Calculations on BaSnNb2O8 (C2/m) with HSE03 (remark: doubtful) yield an electron effective mass m* of 2.01 m₀.
With B1WC, we obtain for stannite ZnCu₂SiTe₄ (No. 121) a calculated largest energy gap near the Fermi level of 1.101 eV and a calculated occupied-unoccupied gap of 1.101 eV. In the lab, it shows a band gap of 1.47 eV (tetragonal).
With r2SCAN+D3(BJ), we obtain for a neutral vacant sulfur site (site 1 of 3) in ordered SnS₀.₇₅SeTe₀.₂₅ (No. 6) (24-atom simulation cell) an avg. 1NN radial relaxation around the defect (+ outward, − inward) of 0.023 angstrom and a maximum host-atom displacement of 0.527 angstrom.
With DFT (PBEsol), we obtain for a (0 1 0)-oriented surface of ZrK₂F₆ (No. 15) (slab thickness = 11.4 Å) a CBM depth below vacuum of 1.34 eV.
Calculations on Ge substituting for Ag in alpha′-Ag3In (Pm-3m) (1 in 24) with r2SCAN+D3(BJ) yield a DOS within ~0.4 eV of EF of 0.288 states/eV per atom.
With hybrid DFT (HSE06), we obtain for a (100)-oriented film of ZnPt₅Sc₂ (slab thickness of about 8 Å, surface indexed in the ordered cell) a calculated bandgap of 0.00 eV.
Calculations on a two-dimensional (2D) nanosheet of Sn₂Se₃ (No. 164) (1 layer thick) with rev-vdW-DF2 (remark: doubtful: it includes the strain energy of another functional's geometry) yield a formation energy per atom of -0.33 eV/atom.
Calculations on WN (No. 221) with DFT (PBEsol) yield a formation energy per atom of -0.55 eV/atom. Experiment gives WN (phase not stated) a formation enthalpy of -24 kJ/mol.